Simulation summary

crystal & space group & system & method & distance from the In atom to its nearest neighbour, Si (charge +1) [Å] & displacement of the In atom from the lattice site (charge +1) [Å] & distance from the In atom to its nearest neighbour, Si (charge 0) [Å] & displacement of the In atom from the lattice site (charge 0) [Å] \\
\hline
4H-SiC & P63mc & In on C's site, on the 2b site with 4 Si neighbours at a mean 1.88 Å & HSE06 hybrid DFT & 2.29 & 0.07 & 2.27 & 0.05 \\